α-quartz SiO2, Li(i)–Al(Si) pair, lowest-energy configuration for each charge state by r²SCAN (remark: not checked against measurements) → lowest eigenvalue of the elastic dipole tensor in charge state 0 (positive for lattice expansion) 2.0 eV, P2 (q = 0), elastic dipole tensor eigenvalue with P1 ≤ P2 ≤ P3 (positive for expansion) 2.5 eV, elastic dipole tensor, max. principal value (q = 0, > 0 for expansion) 6.0 eV
baddeleyite-type HfO2, Zr(Hf)–S(O) pair, lowest-energy configuration for each charge state by DD-r²SCAN (remark: not checked against measurements) → lowest eigenvalue of the elastic dipole tensor in charge state +2, with the Fermi level at the VBM (positive for lattice expansion) 4.5 eV, middle principal elastic dipole moment at charge +2, Fermi level at VBM (sign convention: positive expands the crystal) 11.9 eV, elastic dipole tensor, max. principal value (q = +2, EF at VBM, > 0 for expansion) 20.1 eV